Simulation summary

Task: estimate the HSE06 at r2SCAN's lattice result for a pair made of a carbon-on-nitrogen substitution and a boron-on-aluminum substitution in wurtzite AlN (P6_3mc) (charge 0, C1 but nearly Cs symmetry).
Answer: B–C bond length at the defect 1.651 angstrom